Q: What does transition-state theory on optB88-vdW//r²SCAN+rVV10 give for the reaction C6H4N3* + H2O → benzotriazole + OH* at a full inhibitor layer of benzotriazole (bound by benzotriazole + OH* → C6H4N3* + H2O; 2.1 per nm²) on amorphous SiO2 surface bearing 4.1 OH groups per nm² (1.45 nm² cell, gas at 10 Pa) (remark: r2SCAN+rVV10 missed its lab check on layers' densities and losses; one patch of a glass that a learned potential made; the slab has a lower form)?
A: The Arrhenius desorption energy E_des of the gaseous product, T = 250 °C is 0.80 eV and the log10 k_des (k_des in s⁻¹) for the gaseous product at 250 °C is 9.2.